Simulation summary

| Crystal | Case | Theory | Bader charge of the reacting Ru atom at the transition state [e] | Bader charge of the reacting C atom at the transition state [e] | Bader charge of the reacting H atom at the transition state [e] |
|---|---|---|---|---|---|
| clean Ru(0001) | reaction PhCOOH → C7H5O2* + H* (by C-H scission; PhCOOH = benzoic acid), lateral cell area: 1.01 nm² | r2SCAN+rVV10 | 0.11 | -0.22 | -0.04 |